monoclinic HfO2 (space group P21/c), indium-for-hafnium substitution complexed with an oxygen-site vacancy, O site, CN = 3 (Hf), d_avg = 2.08 Å, M = 0 μB (q = +1), 1 μB (q = 0) / r²SCAN (remark: one charge is never the lowest (negative U); from an extrapolated curve; such barriers missed their lab check, and real ones can be far lower) / classical electron capture barrier at charge +1 from the configuration coordinate diagram 0.03 eV